Calculated properties

4H-SiC (P63mc), P on C's site next to a vacancy of C, in its lowest form at each charge
functional: r²SCAN
remark: not checked against measurements
P_min (q = +1, EF at VBM), lowest principal value of the elastic dipole tensor Pij (P > 0 for expansion): 5.2 eV
intermediate principal value of the elastic dipole tensor (positive = expansive) for charge state +1, Fermi level at the VBM: 5.4 eV
P1 in the +1 charge state for EF = Ev (elastic dipole principal values ordered P1 ≥ P2 ≥ P3, positive for dilatation of the crystal): 30.2 eV

diamond (C), substitutional Mn, most stable geometry for each charge state
functional: r²SCAN
lowest eigenvalue of the elastic dipole tensor in charge state 0 (positive for lattice expansion): 23.3 eV
intermediate eigenvalue of the elastic dipole tensor in charge state 0 (positive for lattice expansion): 23.3 eV
largest principal value of the elastic dipole tensor in charge state 0 (positive for lattice expansion): 28.6 eV

AlN, point defect Ru_Al, in its lowest form at each charge
functional: r²SCAN
remark: the spin is unsure; not checked against measurements
P_min (q = -1, EF at VBM), lowest principal value of the elastic dipole tensor Pij (P > 0 for expansion): -4.2 eV
intermediate principal value of the elastic dipole tensor (positive = expansive) for charge state -1, Fermi level at the VBM: 16.2 eV
P1 in the -1 charge state for EF = Ev (elastic dipole principal values ordered P1 ≥ P2 ≥ P3, positive for dilatation of the crystal): 16.2 eV

baddeleyite-type HfO2, V_O-V_O complex, in its lowest form at each charge
functional: DD-r2SCAN
remark: the pair may not be bound; not checked against measurements
P_min (q = +2, EF at VBM), lowest principal value of the elastic dipole tensor Pij (P > 0 for expansion): -5.5 eV
intermediate principal value of the elastic dipole tensor (positive = expansive) for charge state +2, Fermi level at the VBM: -2.0 eV
P1 in the +2 charge state for EF = Ev (elastic dipole principal values ordered P1 ≥ P2 ≥ P3, positive for dilatation of the crystal): 5.8 eV

MgO, point defect Na_Mg, in its lowest form at each charge
functional: HSEsol
remark: the supercell may bias an open shell's anisotropy; not checked against measurements
lowest eigenvalue of the elastic dipole tensor in charge state 0 (positive for lattice expansion): 3.1 eV
intermediate eigenvalue of the elastic dipole tensor in charge state 0 (positive for lattice expansion): 5.6 eV
largest principal value of the elastic dipole tensor in charge state 0 (positive for lattice expansion): 7.8 eV

AsGa, H_i-B_Ga complex, in its lowest form at each charge
functional: DD-r2SCAN
P_min (q = -1, EF at VBM), lowest principal value of the elastic dipole tensor Pij (P > 0 for expansion): -8.9 eV
intermediate principal value of the elastic dipole tensor (positive = expansive) for charge state -1, Fermi level at the VBM: -8.9 eV
P1 in the -1 charge state for EF = Ev (elastic dipole principal values ordered P1 ≥ P2 ≥ P3, positive for dilatation of the crystal): 1.0 eV

theta-Al2O3, N_O-F_O complex, in its lowest form at each charge
functional: r²SCAN
remark: not checked against measurements
lowest eigenvalue of the elastic dipole tensor in charge state 0 (positive for lattice expansion): 4.1 eV
intermediate eigenvalue of the elastic dipole tensor in charge state 0 (positive for lattice expansion): 5.4 eV
largest principal value of the elastic dipole tensor in charge state 0 (positive for lattice expansion): 6.3 eV

Si, point defect Y_Si, in its lowest form at each charge
functional: DD-r2SCAN
P_min (q = -1, EF at VBM), lowest principal value of the elastic dipole tensor Pij (P > 0 for expansion): 4.6 eV
intermediate principal value of the elastic dipole tensor (positive = expansive) for charge state -1, Fermi level at the VBM: 6.7 eV
P1 in the -1 charge state for EF = Ev (elastic dipole principal values ordered P1 ≥ P2 ≥ P3, positive for dilatation of the crystal): 6.7 eV

ordered Hf0.5Zr0.5O2 (#7), point defect Fe_Hf, an ordered alloy, in its lowest form at each charge
functional: HSE06
remark: the supercell may bias an open shell's anisotropy; not checked against measurements
P_min (q = -2, EF at VBM), lowest principal value of the elastic dipole tensor Pij (P > 0 for expansion): 0.4 eV
intermediate principal value of the elastic dipole tensor (positive = expansive) for charge state -2, Fermi level at the VBM: 7.3 eV
P1 in the -2 charge state for EF = Ev (elastic dipole principal values ordered P1 ≥ P2 ≥ P3, positive for dilatation of the crystal): 7.8 eV

zinc-blende Si0.5Ge0.5, point defect Ta_Si, an ordered alloy, in its lowest form at each charge
functional: r²SCAN
remark: not checked against measurements
P_min (q = +1, EF at VBM), lowest principal value of the elastic dipole tensor Pij (P > 0 for expansion): -10.7 eV
intermediate principal value of the elastic dipole tensor (positive = expansive) for charge state +1, Fermi level at the VBM: -0.1 eV
P1 in the +1 charge state for EF = Ev (elastic dipole principal values ordered P1 ≥ P2 ≥ P3, positive for dilatation of the crystal): 7.4 eV

hexagonal La2O3 (#164), point defect Ge_La, in its lowest form at each charge
functional: r²SCAN
remark: not checked against measurements
P_min (q = -3, EF at VBM), lowest principal value of the elastic dipole tensor Pij (P > 0 for expansion): 3.0 eV
intermediate principal value of the elastic dipole tensor (positive = expansive) for charge state -3, Fermi level at the VBM: 20.4 eV
P1 in the -3 charge state for EF = Ev (elastic dipole principal values ordered P1 ≥ P2 ≥ P3, positive for dilatation of the crystal): 23.8 eV

β-N4Si3, V_N-P_N complex, in the lowest form on its migration path
functional: r²SCAN
remark: a rival form or path lies close; not checked against measurements
P_min (q = +1, EF at VBM), lowest principal value of the elastic dipole tensor Pij (P > 0 for expansion): -3.1 eV
intermediate principal value of the elastic dipole tensor (positive = expansive) for charge state +1, Fermi level at the VBM: 16.3 eV
P1 in the +1 charge state for EF = Ev (elastic dipole principal values ordered P1 ≥ P2 ≥ P3, positive for dilatation of the crystal): 27.9 eV